Simulation summary

- pristine Pt(111), one impact of a neutral 14.3 eV Xe atom, target at 0 K, bombarded at 45° to the normal, line of incidence 0.89 and 1.11 Å from two Pt atoms in the top surface plane, when the incident particle experiences the largest force: RPBE on r2SCAN geometries (remark: not checked against measurements; one trajectory, not a mean) potential energy with respect to the substrate at rest and the projectile at infinite separation 7.71 eV
- the gas-phase reaction AsH2(NiPr2) → AsH3 + iPrN=CMe2: PBE0-D3(BJ) (remark: not checked against measurements) one-step activation enthalpy at 298 K 236.7 kJ mol⁻¹, ΔS‡ (298 K, 1 bar), one step 0 J/(mol K)
- InGaZnO4 (amorphous, quench rate = 3 K/ps), Ga atom (bonded to 4 O; 2.61 Å from the defect) at interstitial H (charge -1; as H on metal; nearest metals In at 1.8 Å, Ga at 2.1 Å, Ga at 2.6 Å, Ga at 2.8 Å and Ga at 2.8 Å): r²SCAN (remark: such values missed their lab check; a learned potential made the glass; usually not the lowest form at this charge; includes a lasting rearrangement of the glass) C_Q(⁷¹Ga) 14.8 MHz, η (EFG) 0.75
- bixbyite In2O3 [Ia-3], Cu on In's site, charge +1, spin 3/2, on the In site with 6 O at a mean 2.18 Å, about C1 symmetry, nucleus: Cu with 6 O at 1.99 to 2.08 Å, part of the defect and with the most spin: DD-PBE0 on HSE06 geometries (remark: transition-metal guests' couplings missed their lab check; the ground state is unsure; the orbital term is left out, and may be large) b(⁶³Cu) in A∥ = a + 2b -14.7 MHz
- clean Si(001)-(2×1) surface, band of the antisymmetric Si-H stretch of SiH2 bonded to two Ge (one mode per cell) at the reacting site after the step SiH2(g) → SiH2* (at the two atoms of one dimer (bare Ge and bare Ge)), in-plane cell area of 2.4 nm²: r2SCAN+rVV10 (remark: not checked against measurements; this method's intensities are noisy on Si and Ge, and weak ones by twofold or more; the product may have lower forms) absolute IR intensity A per cell (E-field perpendicular to the surface) 0.3 km/mol
- SiOC(CH3)(CHC(CH3)(O))* on Ru(10-15): RPBE//rev-vdW-DF2 (remark: the same calculation in rev-vdW-DF2 missed its lab check) E_form using CH4, H2O, SiH4 and H2 gases as references 3.70 eV
- GaP, O-for-P substitution, charge 0, spin 1/2, about C3v symmetry, nucleus: P with 4 Ga at 2.36 to 2.38 Å, 8.03 Å from the atom with the most spin, mean of 6 alike: DD-PBE0 on HSE06 geometries local spin population from Voronoi analysis 0.003 electrons
- beta-Si3N4 [P63/m], Ge on Si's site next to a vacancy of N, on the N site with 3 Si neighbours at a mean 1.73 Å, net spin 0 μB at charge +1 and 1 μB at charge 0, in a metastable form at charge +1: DD-r2SCAN (remark: such values missed their lab check) E_rel (q = +1, from the q = 0 geometry) 1.02 eV, Huang–Rhys factor for lattice relaxation after the charge-state change 0 → +1, evaluated in charge state +1 25, ħω_eff, charge state q = +1, along the +1/0 configuration coordinate 35 meV, E_rel (q = 0, from the q = +1 geometry) 1.19 eV, Huang–Rhys factor for lattice relaxation after the charge-state change +1 → 0, evaluated in charge state 0 26, ħω_eff, charge state q = 0, along the +1/0 configuration coordinate 41 meV
- scission of surface-bound CH3C(CH)CH into surface-bound CH3CCH and CH on W(110): RPBE//rev-vdW-DF2 (remark: not checked against measurements) reaction energy E_rxn, non-interacting separate adsorbates -1.59 eV
- amorphous In-Zn mixed oxide with a molar In-to-Zn ratio of 1:5, Zn atom (bonded to 4 O; 2.58 Å from the defect) at interstitial H (charge +1; as a hydroxyl; nearest metals Zn at 2.5 Å, Zn at 2.5 Å, Zn at 2.6 Å, Zn at 2.7 Å and Zn at 2.8 Å): r²SCAN (remark: not checked against measurements; a learned potential made the glass; includes a lasting rearrangement of the glass; without the cell's charged background, about 0.2 eV higher per unit of positive charge; with the core hole its sign may differ) initial-state Zn 1s core-level shift (CLS) from the mean Zn binding energy in the defect-free film -0.03 eV, Zn 1s BE shift (initial state only, same atom, defective minus pristine) 0.08 eV
- bixbyite-phase Y2O3(111) after hydroxylation, with 3.1 OH/nm² in bridging positions, C atom (in C6H6N; bonded to N and 2 C, and to Y of the surface) of the adsorbed product of the step OH* + aniline → NHPh* + H2O, at a coverage of 0.52/nm²: HSE06 ΔSCF on r2SCAN+rVV10 geometries (remark: not checked against measurements; the product may have lower forms) C 1s core-electron binding energy shift (ΔCEBE) relative to C bonded to N and 2 C in an isolated aniline molecule -1.35 eV
- monoclinic Ga2O3, Cu-for-Ga substitution, Ga sublattice position coordinated by 6 O atoms, mean separation 2.00 Å, total spin magnetization 2 μB (charge state 0), 1 μB (charge state -1): r2SCAN + one-dimensional multiphonon theory with HSE06 coupling (remark: the host also self-traps holes; from an extrapolated curve; other routes probably dominate; such values missed their lab check badly, and real capture can be far faster) direct non-radiative multiphonon capture cross-section for holes at 300 K, defect initially in charge state -1 5.6e-17 cm²
- the aqueous cleavage of the Si-O bond of SiF3-OSO2OH (a cluster model of SiO2 in sulfuric acid) by water, 3 further explicit waters, in pure water, associative path: ωB97M-V/SMD//B3LYP-D4 (remark: this method missed its lab check) Gibbs energy ΔG of the post-reactive complex relative to the reactants at infinite separation (25 °C) -70.2 kJ mol⁻¹
- gas-phase reaction Si(NMe2)(OH)3 → Si(NMe2)(OH)2 + OH: a collision-limit estimate on r2SCAN-D4//PBE0-D3(BJ) (remark: not checked against measurements) log₁₀ of the upper-bound high-pressure-limit rate coefficient in s⁻¹ at 200 °C -41.0, log₁₀ of the upper-bound high-pressure-limit rate coefficient in s⁻¹ at 300 °C -30.7, log₁₀ of the upper-bound high-pressure-limit rate coefficient in s⁻¹ at 400 °C -23.4
- two-atom system of uncharged As and Kr in free space, energy: CM frame, scattering: classical, potential: repulsive part, state: lowest found: scalar-relativistic ωB97M-V (remark: not checked against measurements) cross section for momentum transfer at an energy of 100 eV 4.46 Å², cross section for momentum transfer at an energy of 300 eV 2.67 Å², cross section for momentum transfer at an energy of 1000 eV 1.43 Å², cross section for momentum transfer at an energy of 3000 eV 0.750 Å²
- polar Pca2₁ Hf0.5Zr0.5O2 containing Zn on 9.38% of cation sites together with compensating O-site vacancies on 4.69% of O sites, fully relaxed (zero stress), one Zr15Hf14Zn3O61 SQS realization, single ferroelectric domain, Voigt axes 1 ∥ long lattice vector and 3 ∥ P counted from fluorite: r2SCAN+rVV10 (remark: linear only in small strains) frozen-ion piezoelectric constant e33 0.53 C/m², e33, ionic part -1.27 C/m², clamped-ion elastic stiffness constant c33 424 GPa
- clean (010)-oriented NiSi surface (Pnma convention, b shorter than a and c), C atom (bonded to H and 2 C, and to Si of the surface) of intact adsorbed thiophene, at a coverage of 0.89/nm²: RPBE ΔSCF on r2SCAN+rVV10 geometries (remark: not checked against measurements; the thin slab distorts; the surface is metastable, as it has a lower form) core-level C 1s binding-energy shift (relative to C bonded to H and 2 C in gaseous thiophene, after adding the adsorbate-free surface's work function) -1.35 eV
- amorphous In-Ga oxide (In:Ga = 3:1), Ga atom (bonded to 5 O at 1.85 to 2.08 Å), defect-free, quenched sample 3: HSE06 on r2SCAN geometries (remark: such values missed their lab check; a learned potential made the glass) C_Q(⁷¹Ga) -7.0 MHz
- Rh [Fm-3m], isotropic in-plane tensile strain, (111) orientation, out-of-plane lattice spacing optimized: RPBE (remark: not checked against measurements; in r2SCAN an instability sets in before the peak) ideal biaxial strength (first maximum of the true stress) 29.1 GPa, in-plane equibiaxial strain ΔL/L0 at the stress peak 14 %
- gas-phase reaction WOF4 → WOF3 + F: PBE0-D3(BJ) ΔH_298K of reaction 526.1 kJ mol⁻¹, entropy change of the reaction at 298 K and 1 bar 166 J/(mol K)
- gas-phase reaction PbCl → Pb + Cl: a collision-limit estimate on PBE0-D3(BJ) (remark: not checked against measurements; spin-orbit coupling is treated only roughly) log₁₀ of the upper-bound high-pressure-limit rate coefficient in s⁻¹ at 200 °C -20.3, log₁₀ of the upper-bound high-pressure-limit rate coefficient in s⁻¹ at 300 °C -14.3, log₁₀ of the upper-bound high-pressure-limit rate coefficient in s⁻¹ at 400 °C -10.1
- gas-phase reaction Zn(C2H5)I → ZnI + C2H5: CCSD(T)//PBE0-D3(BJ) (remark: not checked against measurements) ΔH_298K of reaction 292.6 kJ mol⁻¹
- gas-phase reaction Sn(iPr)Cl3 → SnHCl3 + propene: CCSD(T)//PBE0-D3(BJ) (remark: not checked against measurements) one-step activation enthalpy at 298 K 320.3 kJ mol⁻¹
- B-doped Σ9 (221)[1-10] symmetric tilt grain boundary of fcc Cu, one segregated atom for every 0.77 nm² of boundary: GGA-PBEsol (remark: only its sign in r2SCAN was checked against measurements) Rice-Wang change in cleavage work per impurity atom (negative when embrittling), impurity left in place on cleavage 0.77 eV
- gas-phase adduct of RhCl(PF3)2 with HCOOH preceding protonolysis to Rh(HCOO)(PF3)2 and HCl, S = 0: ωB97X-D3(BJ) H–Cl separation for the bond created by the reaction 1.94 Å, H–Cl Mayer BO (bond made in the reaction) 0.20
- OH on the Al-terminated (100) surface of RuAl precovered with 20.5 O/nm², in-plane cell area 1.07 nm²: RPBE//rev-vdW-DF2 (remark: the same calculation in rev-vdW-DF2 missed its lab check on clean surfaces; the surface itself rearranges; the layer rearranges into a higher form than its reference, and a lower one may exist; an adsorbed state may be short-lived; the layer has a lower arrangement that the search missed; may include a further rebuilding of the surface) E_f (vs. H2O(g), H2(g)) -1.82 eV, coverage-induced change in adsorption energy from the clean surface (positive if weaker) -0.75 eV
- NH on P's site in free-standing monolayer phosphorene: r2SCAN+rVV10 (remark: not checked against measurements) formation energy when neutral (from N2 gas, H2 gas and black P) 0.80 eV, formation energy when neutral (with P from the monolayer itself and the rest from the elements) 0.90 eV
- clean (100) surface of MgO, intact adsorbed H2O2, at a coverage of 0.71/nm²: r2SCAN on r2SCAN+rVV10 geometries adsorbate-induced VL shift vs. the surface before adsorption 0.54 eV
- AlN, Mo interstitial migration, path: the lowest for long-range travel within one plane, charge +2: r²SCAN (remark: the supercell may bias an open shell's anisotropy; not checked against measurements) ∂Em/∂ε_biax in the (001) plane, tensile strain positive 74 meV/%, smallest signed change in migration barrier per unit tensile strain over all orientations, uniaxial stress along [100] -27 meV/%, maximum strain derivative of the migration barrier over orientations, uniaxial stress along [100] (tensile strain positive) 57 meV/%
- anatase TiO2 with 1 Sr for Ti and 2 interstitial H in 8 formula units, lowest arrangement found, stress-free, space group P2, the ideal anatase cell's axes a ≤ b, single domain at 0 K and fixed strain: LDA (remark: the same calculation in r2SCAN+rVV10 missed its lab check) dielectric constant along b between fields of ±1 MV/cm 33.8, induced polarisation along the b axis at 1 MV/cm, in the stiffer sense 2.87 μC cm⁻², dielectric energy density at 1 MV/cm applied in the less easily polarised sense of the b axis 1.44 J/cm³, b-axis polarization induced by a 1 MV/cm field of the softer polarity 2.93 μC cm⁻², volumetric capacitive energy density at 1 MV cm⁻¹ along b, for the field sign giving the larger induced polarization 1.47 J/cm³
- N2O* dissociation to NO* + N* at the (0001) surface of cobalt: RPBE//rev-vdW-DF2 (remark: the reactant is unbound in this method, so this means little) transition-state energy relative to the adsorbed reactant 0.38 eV
- a-SiO2 with a surface OH coverage of 4.1 per nm², reaction Ru(C6H6)(chd) → Ru(C6H6)* + chd (Ru(C6H6)(chd) = (benzene)(1,3-cyclohexadiene)ruthenium) at a full inhibitor layer of acetic acid (bound by AcOH + OH* → C2H3O2* + H2O; 3.4 per nm²), 1.45 nm² supercell, gas pressure 10 Pa: transition-state theory on HSE06-D3(BJ)//r2SCAN+rVV10 (remark: not checked against measurements; from a constrained structure, not a true saddle; one patch of a glass that a learned potential made; the constraint may raise the top; the products lie above the transition state; the separated products may be too high; the slab has a lower form; with estimated vibrations) log10(r_net / s⁻¹) per site at 150 °C, competing reactions neglected -30.2, log10(r_net / s⁻¹) per site at 250 °C, competing reactions neglected -24.7, log10(r_net / s⁻¹) per site at 350 °C, competing reactions neglected -20.9